{"formula": "CrKRb2Br6", "sg": "P21/c, No. 14", "xc": "r2SCAN+U+rVV10", "electrons per atom (filled shells, Rb 4p)": 6.0, "band centre from the valence band top (filled shells, Rb 4p) [eV]": -9.02, "electrons per atom (filled shells, K 3p)": 6.0, "band centre from the valence band top (filled shells, K 3p) [eV]": -11.91, "electrons per atom (filled shells, Cr 3d)": 4.5, "band centre from the valence band top (filled shells, Cr 3d) [eV]": -1.91}
{"formula": "PaMgBr6", "sg": "C2/m, No. 12", "xc": "r2SCAN+rVV10", "site moments (Pa) [μB]": 0.97}
{"formula": "Nb4CuGaC2", "sg": "P-6m2", "xc": "r2SCAN meta-GGA", "energy of formation [eV/atom]": -0.44}
{"formula": "Y6Se5", "sg": "C2/m, No. 12", "xc": "r2SCAN+rVV10", "unscreened plasma energy of free electrons [eV]": 2.66, "least unscreened plasma energy over polarisations [eV]": 2.55, "lowest plasmon [eV]": 12.45, "plasmonic quality −ε1/ε2 at 633 nm": 1.0, "sunlight absorbed by an opaque piece [%]": 39, "daylight through a 10 nm film [%]": 54}
{"formula": "Ca2BiO4", "sg": "Fd-3m", "xc": "r2SCAN meta-GGA", "elastic constant (C11) [GPa]": 154, "elastic constant (C12) [GPa]": 83.3, "elastic constant (C44) [GPa]": 36.2}
{"formula": "SnRuMnNb", "sg": "F-43m, No. 216", "xc": "r2SCAN meta-GGA", "unscreened plasma energy of free electrons [eV]": 2.46, "lowest plasmon [eV]": 19.17, "sunlight absorbed by an opaque piece [%]": 47, "daylight through a 10 nm film [%]": 20, "mean interband ε2 from 800 to 2500 nm": 29}
{"formula": "Mo2WNbB4", "sg": "Amm2, No. 38", "xc": "r2SCAN meta-GGA", "resistivity times mean free path along worst axis [×10⁻¹⁶ Ω m²]": 10.9}
{"formula": "Ir2RuV", "sg": "Ama2, No. 40", "xc": "r2SCAN meta-GGA", "states at the Fermi level [per eV per atom]": 0.75}
{"formula": "W2BiEuO9", "sg": "Pnma, No. 62", "xc": "r2SCAN meta-GGA", "mean Bader basin volume (Eu) [Å³]": 14.8, "mean Bader basin volume (Bi) [Å³]": 20.2, "mean Bader basin volume (W) [Å³]": 9.7, "mean Bader basin volume (O) [Å³]": 14.3}
{"formula": "NiCoLaP2", "sg": "I-4m2, No. 119", "xc": "r2SCAN meta-GGA", "volume [Å³/atom]": 16.1}
{"formula": "Ag2FeY5", "sg": "Pbam, No. 55", "xc": "r2SCAN meta-GGA", "field gradient Vzz (Fe) [×10²¹ V/m²]": 1.67, "field gradient's asymmetry (Fe)": 0.28, "field gradient Vzz (Ag) [×10²¹ V/m²]": 7.15, "field gradient's asymmetry (Ag)": 0.99}
{"formula": "Cr6CN", "sg": "P-1, No. 2", "xc": "r2SCAN meta-GGA", "energy of formation [eV/atom]": -0.07}
{"formula": "Ga2MgTeO6", "sg": "C2/c, No. 15", "xc": "r2SCAN meta-GGA", "volume [Å³/atom]": 12.0}
{"formula": "InPtBa", "sg": "C2/m, No. 12", "xc": "r2SCAN meta-GGA", "remark": "metallic, and in good metals electrons carry most of the heat", "bulk over shear modulus": 2.11, "longitudinal sound speed [km/s]": 2.63, "transverse sound speed [km/s]": 1.42, "mean sound speed [km/s]": 1.58, "Debye temperature [K]": 153, "minimum lattice thermal conductivity [W/(m K)]": 0.32}
{"formula": "Ga2Sr5P6", "sg": "Pbam, No. 55", "xc": "r2SCAN+rVV10", "mean Bader basin volume (Sr) [Å³]": 18.9, "mean Bader basin volume (Ga) [Å³]": 16.9, "mean Bader basin volume (P) [Å³]": 32.6}
{"formula": "La3AgAl2", "sg": "P4/mmm", "xc": "r2SCAN meta-GGA", "elastic constant (C11) [GPa]": 71.0, "elastic constant (C12) [GPa]": 30.6, "elastic constant (C13) [GPa]": 45.9, "elastic constant (C33) [GPa]": 74.5, "elastic constant (C44) [GPa]": 33.6, "elastic constant (C66) [GPa]": 44.8}